First-principles data

When Al2Au3Pd4 in C2/m is calculated with r2SCAN, the electrons per atom (filled shells, Pd 4d) is 9.4, the band centre from the Fermi level (filled shells, Pd 4d) is -2.94 eV, the electrons per atom (filled shells, Au 5d) is 9.7, the band centre from the Fermi level (filled shells, Au 5d) is -4.64 eV, the electrons per atom (filled shells, Al 3p) is 2.1 and the band centre from the Fermi level (filled shells, Al 3p) is -4.12 eV.

When NO2BrF4 in Pnma is calculated with r2SCAN+rVV10, the electrons per atom (filled shells, F 2p) is 5.5 and the band centre from the valence band top (filled shells, F 2p) is -1.85 eV.